Calculated properties

r2SCAN+rVV10 gives K4Pu3ZrSe8 in R-3m an electron occupation of the 3p subshell per potassium atom of 6.0, a band center ε_3p − EF of occupied K states of -15.05 eV, an electron occupation of the 6d subshell per plutonium atom of 2.0, an electron occupation of the 5f subshell per plutonium atom of 5.4, a band center ε_5f − EF of occupied Pu states of -1.06 eV and an electron occupation of the 4d subshell per zirconium atom of 2.6.
DFT (r2SCAN) predicts that AlGa2BaGe in Imm2, #44 has an electron occupation of the 5p subshell per barium atom of 5.9, a band center ε_5p − EF of occupied Ba states of -14.15 eV, an electron occupation of the 4s subshell per gallium atom of 1.2, a band center ε_4s − EF of occupied Ga states of -6.66 eV, an electron occupation of the 4p subshell per gallium atom of 2.3 and a band center ε_4p − EF of occupied Ga states of -3.65 eV.
DFT (r2SCAN) predicts that In3ZnAu2Ca2 in Cm, #8 has an electron occupation of the 5d subshell per gold atom of 9.7, a band center ε_5d − EF of occupied Au states of -5.04 eV, an electron occupation of the 3d subshell per zinc atom of 10, a band center ε_3d − EF of occupied Zn states of -7.41 eV, an electron occupation of the 5s subshell per indium atom of 1.4 and a band center ε_5s − EF of occupied In states of -5.69 eV.
DFT (r2SCAN) gives Zr5MoZn4 in P4/mmm an electron occupation of the 4d subshell per zirconium atom of 3.4, a band center ε_4d − EF of occupied Zr states of -1.62 eV, an electron occupation of the 4d subshell per molybdenum atom of 5.5, a band center ε_4d − EF of occupied Mo states of -1.51 eV, an electron occupation of the 3d subshell per zinc atom of 9.9 and a band center ε_3d − EF of occupied Zn states of -7.18 eV.
r2SCAN+rVV10 predicts that Tl2K6Sb3 in C2/c, #15 has an electron occupation of the 3p subshell per potassium atom of 6.0, a centre of gravity of the occupied K 3p states with respect to the top of the valence band of -14.90 eV, an electron occupation of the 6s subshell per thallium atom of 1.6, a centre of gravity of the occupied Tl 6s states with respect to the top of the valence band of -5.91 eV, an electron occupation of the 6p subshell per thallium atom of 1.8 and an electron occupation of the 5s subshell per antimony atom of 1.7.
DFT (r2SCAN) predicts that Ga2Pt2MnTi in P-3m1, #164 has an electron occupation of the 3d subshell per titanium atom of 2.9, a band center ε_3d − EF of occupied Ti states of -2.01 eV, an electron occupation of the 3d subshell per manganese atom of 5.5, a band center ε_3d − EF of occupied Mn states of -3.07 eV, an electron occupation of the 5d subshell per platinum atom of 9.0 and a band center ε_5d − EF of occupied Pt states of -4.01 eV.
DFT (r2SCAN) predicts that SrGa2P4O14 in P-1, #2 has an electron occupation of the 4s subshell per gallium atom of 0.5, a centre of gravity of the occupied Ga 4s states with respect to the top of the valence band of -7.44 eV, an electron occupation of the 4p subshell per gallium atom of 0.8, a centre of gravity of the occupied Ga 4p states with respect to the top of the valence band of -5.25 eV, an electron occupation of the 3p subshell per phosphorus atom of 1.1 and a centre of gravity of the occupied P 3p states with respect to the top of the valence band of -5.27 eV.
DFT (r2SCAN) predicts that Ba2Pt4Sn3As in P-4m2 has an electron occupation of the 5p subshell per tin atom of 2.9, a band center ε_5p − EF of occupied Sn states of -3.23 eV, an electron occupation of the 4s subshell per arsenic atom of 1.8, a band center ε_4s − EF of occupied As states of -11.16 eV, an electron occupation of the 4p subshell per arsenic atom of 3.7 and a band center ε_4p − EF of occupied As states of -3.59 eV.
r2SCAN+rVV10 gives Rb2Sb3 in Fmmm an electron occupation of the 4p subshell per rubidium atom of 6.0, a centre of gravity of the occupied Rb 4p states with respect to the top of the valence band of -12.17 eV, an electron occupation of the 5s subshell per antimony atom of 1.7, a centre of gravity of the occupied Sb 5s states with respect to the top of the valence band of -9.12 eV, an electron occupation of the 5p subshell per antimony atom of 3.7 and a centre of gravity of the occupied Sb 5p states with respect to the top of the valence band of -2.36 eV.
r2SCAN+rVV10 predicts that NbRbOI4 in C2, #5 has an electron occupation of the 5p subshell per iodine atom of 5.3 and a centre of gravity of the occupied I 5p states with respect to the top of the valence band of -1.57 eV.
r2SCAN+rVV10 gives Rb2FrAt3 in P-3m1, #164 an electron occupation of the 4p subshell per rubidium atom of 6.0, a centre of gravity of the occupied Rb 4p states with respect to the top of the valence band of -9.80 eV, an electron occupation of the 6p subshell per astatine atom of 5.7 and a centre of gravity of the occupied At 6p states with respect to the top of the valence band of -0.45 eV.
DFT (r2SCAN) gives ordered YGa2.5Al0.5 in I4/mmm, #139 an electron occupation of the 3p subshell per aluminum atom of 1.9 and a band center ε_3p − EF of occupied Al states of -3.38 eV.
DFT (r2SCAN) predicts that Al2Sn2S5 in Pna21 has an electron occupation of the 3p subshell per aluminum atom of 1.6, an electron occupation of the 5s subshell per tin atom of 1.8, a centre of gravity of the occupied Sn 5s states with respect to the top of the valence band of -5.16 eV, an electron occupation of the 5p subshell per tin atom of 1.6, an electron occupation of the 3p subshell per sulfur atom of 4.7 and a centre of gravity of the occupied S 3p states with respect to the top of the valence band of -2.76 eV.
r2SCAN+rVV10 gives K8Bi2Se in Immm an electron occupation of the 3p subshell per potassium atom of 6.0, a centre of gravity of the occupied K 3p states with respect to the top of the valence band of -15.01 eV, an electron occupation of the 6s subshell per bismuth atom of 1.8, a centre of gravity of the occupied Bi 6s states with respect to the top of the valence band of -9.04 eV, an electron occupation of the 6p subshell per bismuth atom of 4.8 and a centre of gravity of the occupied Bi 6p states with respect to the top of the valence band of -0.45 eV.
r2SCAN+rVV10 gives IrNi2Te6 in P-31m, #162 an electron occupation of the 3d subshell per nickel atom of 8.8, a band center ε_3d − EF of occupied Ni states of -2.53 eV, an electron occupation of the 5d subshell per iridium atom of 8.1, a band center ε_5d − EF of occupied Ir states of -3.02 eV, an electron occupation of the 5s subshell per tellurium atom of 1.9 and a band center ε_5s − EF of occupied Te states of -11.74 eV.
r2SCAN+rVV10 gives ordered Cs0.75K0.25H in Cmmm, #65 an electron occupation of the 5p subshell per cesium atom of 6.0, a centre of gravity of the occupied Cs 5p states with respect to the top of the valence band of -8.45 eV, an electron occupation of the 3p subshell per potassium atom of 6.0, a centre of gravity of the occupied K 3p states with respect to the top of the valence band of -13.64 eV, an electron occupation of the 1s subshell per hydrogen atom of 1.6 and a centre of gravity of the occupied H 1s states with respect to the top of the valence band of -0.75 eV.